compound; symmetry; case; theory; remark; result; experiment
PdAg; P-6m2; -; GGA-PBEsol; -; formation energy -0.04 eV per atom; -
rhombohedral As2Te3; -; Ir-on-Te substitution (Ir_Te) (6-fold site), on 1 of 21 sublattice sites; HSE06+D3(BJ); -; "computed widest gap near the Fermi level 0.286 eV; computed gap between filled and empty levels 0.000 eV"; undoped As2Te3 (amorphous): optical gap = 0.83 eV (300 K, liquid quenched)
CuCoCr4S8; F-43m, No. 216; neutral missing S atom (v_S) (next to 3 Cr and 1 Cu), 28-atom simulation cell; HSE; -; "density of states within about 0.4 eV of the Fermi level 0.076 states/eV per atom; spin polarisation near the Fermi level 93.88 %; net spin moment of the cell 30 μB; largest spin moment on one atom 3.046 μB"; -
Ba3Rh4Sn4; I-42m; Ga substituting for Sn, 1 in 12; GGA-PBEsol; -; substitution energy 0.34 eV; -
Cr3Mn3O8; C2/m; -; HSE; not the ground state; "computed widest gap near the Fermi level 2.082 eV; computed gap between filled and empty levels 2.082 eV; largest spin moment on one atom 4.239 μB"; -
Ti12HfIn3; Imm2; -; SCAN+rVV10; doubtful: it includes the strain energy of another functional's geometry; formation energy -0.16 eV per atom; -
InCu3Ga4O8; Pmm2, No. 25; Zn-on-Ga substitution (Zn_Ga) (site 1 of 2), on 1 of 8 sublattice sites; PBEsol+D3(BJ); doubtful: it includes the strain energy of another functional's geometry; substitution energy 1.37 eV; -
Pd5Au2Te; C2/m, No. 12; Cu-on-Pd substitution (Cu_Pd) (next to 8 Pd and 4 Te), on 1 of 20 sublattice sites; HSE; -; substitution energy -0.24 eV; -
Sc14Hf14Ir20Pd; R3, No. 146; -; OFR2; -; density of states within about 0.4 eV of the Fermi level 0.370 states/eV per atom; -
Pd2B; Pnnm, No. 58; Al-on-Pd substitution (Al_Pd), on 1 of 16 sublattice sites; GGA-PBEsol; -; density of states within about 0.4 eV of the Fermi level 0.240 states/eV per atom; -
Na2SnBr4; Cmmm, No. 65; neutral missing Br atom (v_Br) (4-fold site), 28-atom simulation cell; r²SCAN+rVV10; -; "net spin moment of the cell 1 μB; largest spin moment on one atom 0.185 μB"; -
Mn8V3FeAl4; Pm-3m; -; PET-OMat-S (machine-learned potential); -; bulk modulus 144 GPa; -
Ti5Ru4Zn; P4/mmm, No. 123; -; PET-OMat-S (machine-learned potential); -; formation energy -0.63 eV per atom; -
Zr4NiZn3; P4/mmm, No. 123; Cd-on-Zn substitution (Cd_Zn) (site 2 of 2), on 1 of 12 sublattice sites; MACE-MPA-0 (machine-learned potential); -; substitution energy 0.66 eV; -
In5AlAs6; P31m; neutral In vacancy (site 1 of 2), 36-atom cell; MS-PBEl; doubtful; "net spin moment of the cell 0.495 μB; largest spin moment on one atom 0.066 μB"; -
CsRbBr2F2; Cmcm, No. 63; -; r²SCAN; -; volume 29.0 Å³ per atom; -
In2Ga2AlSb5; I-4m2, No. 119; (100) surface, slab thickness = 4.4 Å; GGA-PBEsol; -; ionization potential 4.85 eV; -
Hf2NbS3Te3; P3m1, No. 156; Bi-on-Nb substitution (Bi_Nb), on 1 of 4 sublattice sites; PET-OMat-S (machine-learned potential); doubtful: it includes the strain energy of another functional's geometry; substitution energy 2.13 eV; -
Ca2Pd; P-62m; (10-10) surface, 6.8 Å film; r²SCAN; -; "mean distance to the nearest neighbour 2.847 Å; distance between the film's outermost nuclei 5.745 Å; shortest distance between two atoms 2.788 Å"; -
La4PoTe3; Pm-3m, No. 221; Sn-on-Po substitution (Sn_Po), on 1 of 4 sublattice sites; LDA; -; density of states within about 0.4 eV of the Fermi level 0.563 states/eV per atom; -
FeSO4; Pmn21, No. 31; (100) surface, slab thickness = 11.9 Å; HISS; not the ground state; net magnetic moment 0.67 μB per atom; -
Sn6Te2Se3; C2, No. 5; -; r²SCAN; -; "density 6.191 g/cm³; mean distance to the nearest neighbour 2.891 Å; lattice constant a 6.998 Å; lattice constant b 13.70 Å; lattice constant c 7.333 Å; β of the conventional cell 113.3 °"; -
MgIrRhAl; F-43m; (110) surface, 4.3 Å film; HSE; -; computed band gap 0.00 eV; -
Al2BAs3; I-4m2; neutral Al vacancy, 30-atom cell; optPBE-vdW; doubtful: the moment doesn't fit the electron count, so bands are partly filled on this k-mesh; "net spin moment of the cell 0.821 μB; largest spin moment on one atom 0.095 μB"; -
ZrSnSe4; P21/m, No. 11; nanosheet, 2L; TASK; -; ionization potential 6.31 eV; -
Cr5Ge3C; P63/mcm, No. 193; -; LDA; -; "density of states within about 0.4 eV of the Fermi level 1.101 states/eV per atom; spin polarisation near the Fermi level -0.51 %; largest spin moment on one atom 0.212 μB"; -
WCo3Al2; P4/mmm, No. 123; (110) surface, slab thickness = 3.9 Å; optPBE-vdW; -; "density of states within about 0.2 eV of the Fermi level 0.946 states/eV per atom; spin polarisation near the Fermi level -25.05 %; largest spin moment on one atom 1.319 μB"; -
Mg3BN3; P63/mmc, No. 194; Se-on-B substitution (Se_B), 25% Se doping; GGA-PBEsol; doubtful; "net spin moment of the cell 0.101 μB; largest spin moment on one atom 0.023 μB"; -
Cd5ZnSTe5; P3m1, No. 156; In-on-Cd substitution (In_Cd) (site 4 of 5), on 1 of 15 sublattice sites; HSEsol; doubtful; "net spin moment of the cell 0.500 μB; largest spin moment on one atom 0.157 μB"; -
VPd14Ga; P4/mmm, No. 123; neutral Ga-on-Pd antisite defect (Ga_Pd) (site 5 of 5), 32-atom supercell, elemental reference states; r²SCAN; -; formation energy -1.74 eV; -
Y2IrNi3As4; P-4m2, No. 115; neutral As-on-Ni antisite defect (As_Ni) (4-fold site), 30-atom simulation cell; GGA-PBEsol; -; density of states within about 0.4 eV of the Fermi level 0.434 states/eV per atom; -
CdHg2S3; Cmc21, No. 36; -; GGA-PBEsol; -; "shear modulus (Hill average) 15.96 GPa; Young's modulus (Hill average) 43.99 GPa; Poisson's ratio (Hill average) 0.378; longitudinal speed of sound in a polycrystal 3.494 km/s; transverse speed of sound in a polycrystal 1.546 km/s; elastic Debye temperature 177.0 K"; -